Simulation summary

We ran PET-OMat-S (machine-learned potential) on YHfFe2CGe2 in Cm and found that its cell volume per atom is 15.1 Å3/atom.

We ran PBEsol on Pt$_6$WNb in P4/mmm and found that its E$_f$ is -0.28 eV per atom.

When Cu$_8$Ge in I4/mmm ((001) in-plane biaxial strain of -1%) is calculated with r²SCAN, the cell volume per atom is 11.8 Å3/atom.

We ran PET-OMat-S (machine-learned potential) on NbTaHfN$_3$ in P3m1 and found that its cell volume per atom is 11.2 Å3/atom.

When LiUFe4Sb4 in Cmmm is calculated with HSE06 (remark: doubtful: it includes the strain energy of another functional's geometry), the E$_f$ is -0.13 eV per atom.

When Cu2CdGeS3Te in Cm is calculated with evGW0@r2SCAN, the calculated lowest direct bandgap is 0.827 eV.

We ran PBEsol+DMFT on ZrCo$_2$Si$_2$ in I4/mmm (-2% uniaxial deformation along [100]) and found that its largest lasting magnetic moment of any d shell in the paramagnetic regime is 0.124 μ_B, its largest unscreened (instantaneous) d-shell local moment is 1.351 μ_B and its quasi-particle mass in units of the bare band mass is 1.204.

When Ag$_2$Co$_3$Ti$_2$ in R3m is calculated with PBEsol, the mean density of states in a window of roughly ±0.2 eV centred on E$_F$ is 1.166 states/eV per atom, the spin polarization near the Fermi level is -25.21 % and the largest single-site spin moment (m$_{max}$) is 1.808 μ_B.